DFT results

Compound, Space group, System, Functional, Remark, Substitution energy [eV]
TiIrRhIn, I-4m2, "Nb substituting for Ti, 1 in 8", PBEsol, -, 0.97
Au-Cu compound Au4Cu5, No. 139, "Pt_Cu defect (next to 6 Au and 6 Cu), 1 of 15 replaced", PBEsol, -, -0.08
Hf-Pd-Cu compound Hf2PdCu2, No. 127, "Ag_Pd defect, 1 of 6 replaced", optB86b-vdW, doubtful: it includes the strain energy of another functional's geometry, 1.04
thortveitite-type calcium pyroarsenate, -, "H_O defect (site 1 of 3), 1 of 21 replaced", r2SCAN, doubtful: the cell's symmetry or starting geometry may have kept it from a lower structure, 3.50
ε-gallium selenide, -, "Sn_Se defect (site 1 of 2), 1 of 16 replaced", r²SCAN+D3(BJ)-ATM, doubtful, 3.20
purple plague (AuAl2), No. 225, "Cu_Al defect, 1 of 32 replaced", PBEsol, doubtful, 1.02
Sr-Ag-In compound Sr3Ag8In3, No. 12, "Sn_In defect (next to 6 Ag and 2 In), 1 of 6 replaced", PBEsol, -, -0.07
CaGe2O5, No. 2, "Mn_Ge defect (site 3 of 3), 1 of 8 replaced", r²SCAN+rVV10, doubtful: it includes the strain energy of another functional's geometry, 0.79
tantalum niobium nitride (TaNb2N3), No. 164, "Zr_Nb defect (site 1 of 2), 1 of 16 replaced", PBEsol, -, -1.11
L12 trinickel silicide, -, "Cr_Ni defect, 1 of 24 replaced", MACE-MPA-0 (machine-learned potential), -, 0.84
V4Ni5, I4/mmm, "Cu substituting for Ni (next to 8 Ni and 4 V), 1 in 15", r2SCAN, -, 0.44
cobalt distannide, No. 140, "Pt_Sn defect, 1 of 16 replaced", optB86b-vdW, doubtful: it includes the strain energy of another functional's geometry, 0.21